Simulation summary

HSE06 hybrid DFT predicts that Mg6S5Te in C222 has a V/N of 24.3 Å^3/atom. GGA-PBEsol gives Pb3Sn2Se2Te3 in R3m a V/N of 30.4 Å^3/atom.